Simulation summary

Co2Rh in Cmcm, (001) surface / DFT-r2SCAN / γ_surf 2.02 J m-2
Hf4CdB6Bi in P3m1 / DFT-PBEsol / shear modulus μ 74 GPa / elastic modulus 185 GPa
Ba4InO in Cmcm, (041) surface / r2SCAN+rVV10 / γ_surf 0.46 J m-2
LiDyO2 in Pnma / r2SCAN+rVV10 / energy separation to the next conduction band at the CBM 0.02 eV / minimum energy spacing between the highest and second-highest valence bands near the band edge 0.00 eV / minimum eigenvalue of the hole effective-mass tensor 3.32 m_0 / maximum eigenvalue of the hole effective-mass tensor 5.52 m_0 / magnitude of the exchange splitting of the valence band edge 0.00 eV / energy separation to the next band at the valence band maximum 0.06 eV
Ba3Sc2O5F2 in I4mm / DFT-HSE06 / mean atomic volume 15.7 A^3/atom
Al1 K1 Ni2 O6 in #148 / r2SCAN+U / bulk modulus B 76 GPa
Be5 F20 Hg2 Mg3 in #88 / DFT-r2SCAN / crystal density 5.01 g/cm³ / energy relative to the most stable decomposition products 71 meV per atom / energy of cohesion 4.57 eV atom⁻¹
Al3 Mn1 Ni2(11-21) surface in #164 / DFT-r2SCAN / electron work function 4.08 eV
ZnS2 (zinc disulfide) in #113, interstitial H / the study of a defect (r2SCAN+rVV10, against HSE06's band edges) / defect formation energy (DFE) with EF at the center of the band gap, under defect-favoring growth conditions 1.32 eV
Al2 C1 S1 in #164 / DFT-r2SCAN / total magnetic moment per atom 0.00 μB/atom
Al5 Sb3 Te3(110) surface in #24 / r2SCAN+rVV10 / γ_surf 0.65 J m-2
F1 Gd1 O47 Sn23 in #38 / DFT-r2SCAN / mean atomic volume 12.2 A^3/atom
F15 Mn2 Ti2(001) surface in #4 / r2SCAN+U+rVV10 / ionization potential 10.36 eV
La2 O7 Pd2 in #227 / DFT-r2SCAN / crystal density 6.90 g/cm³ / energy relative to the most stable decomposition products -36 meV per atom / energy of cohesion 5.28 eV atom⁻¹
Mo2 O8 Pb1 Sr1 in #82 / G₀W₀@r2SCAN (with r2SCAN's spin-orbit coupling added) / calculated min. direct gap (G0W0, incl. SOC) 5.15 eV / smallest vertical gap minus band gap by single-shot GW including spin-orbit effects 0.43 eV
Cu1 Mg1 Na1 S4 Sn1(010) surface in #7 / DFT-r2SCAN / γ_surf 0.16 J m-2